monoclinic C6H10O6 (space group C2), under an applied pressure of 6 GPa by evGW0@r2SCAN → theoretical smallest direct gap 7.921 eV
K2CuC2O6 (space group Fdd2), at 6 GPa by DFT (r2SCAN) → net moment 0.1 μB per atom
CdSnGe2P3As (space group P1) by MACE-MPA-0 (machine-learned potential) → lowest optical phonon at the zone centre (negative if imaginary) 52.77 cm⁻¹
rhombohedral Mg2Cd2ZnTe5 (space group R3m) by DFT (PBEsol) → volume 26 Å³ per atom
rhombohedral HgGaSbTe (space group R3m) by DFT (PBEsol) → elastic constant C44 19.25 GPa, Poisson's ratio (Hill average) 0.301, longitudinal speed of sound in a polycrystal 3.282 km/s, transverse speed of sound in a polycrystal 1.750 km/s, elastic Debye temperature 184.6 K
tetragonal CoNi2Ga (space group P4/mmm), under biaxial strain of -2% in the (001) plane by DFT (PBEsol) (remark: without LO-TO splitting) → top optical phonon 300 cm⁻¹
CeCoSi (space group P4/nmm) by r2SCAN+rVV10 → net moment 0.4 μB per atom
triclinic Mg3HgZn2S6 (space group P1), P1 chemical order, 47% hetero-pairs by DFT (PBEsol) → energy relative to the Cm order with 33% unlike pairs -0.557 meV/atom
SO3 (space group P-421c), at 2 GPa by HSEsol → theoretical smallest direct gap 7.575 eV
orthorhombic BaSrHfS4 (space group Cmmm), under biaxial strain of +0.5% in the (001) plane by hybrid DFT (HSE06) → lattice constant a 7.001 Å, lattice constant b 15.48 Å, lattice constant c 6.938 Å, density 4.697 g/cm³, mean distance to the nearest neighbour 2.639 Å, shortest distance from S to its first shell of neighbours 2.461 Å
Hf2ZrSiO8 (space group P-42m) by DFT-LDA → theoretical smallest direct gap 3.999 eV
triclinic C8H12S4 (space group P-1), under an applied pressure of 1 GPa by TASK → mean electron mass 2.13 electron masses
tetragonal Cs3TaSe4 (space group I-42m) by DFT-LDA → energy of formation -1.1 eV per atom
triclinic Al5GaSb5As (space group P1) by DFT (PBEsol) (remark: without LO-TO splitting) → top optical phonon 337 cm⁻¹
orthorhombic CsCoZrF7 (space group Cmcm) by DFT (r2SCAN) → theoretical gap between filled and empty bands at the mesh's k-points, which can be wider than the band gap (0 if under 0.1 eV) 1.60 eV
cubic LiYRhSb (space group F-43m) by DFT (PBEsol) → bulk modulus 107 GPa
monoclinic Bi2YS4Cl (space group C2/m) by DFT (PBEsol) → transverse speed of sound in a polycrystal 2.228 km/s, elastic Debye temperature 257.7 K
cubic Ba2CdSeO6 (space group Fm-3m) by hybrid DFT (HSE06) → theoretical band gap 1.8 eV
trigonal NbTiMoS6 (space group P3m1), under biaxial strain of +2% in the (0001) plane by rVV10 → theoretical band gap 0.0 eV
monoclinic Sc3GaAl4N8 (space group Cm) by hybrid DFT (HSE06) → theoretical smallest direct gap 4.511 eV
rhombohedral Mn2Pd4InSn (space group R-3m), ferromagnetic by BEEF-vdW → volume 17 Å³ per atom
Sn3Pb3C4Ge2 (space group Pmm2) by DFT (r2SCAN) → volume 21 Å³ per atom
tetragonal Ti6CoPd (space group I4/mmm) by hybrid DFT (HSE06) → volume 16 Å³ per atom
monoclinic AsOF (space group Cc) by HSE06+D3 → theoretical band gap 5.5 eV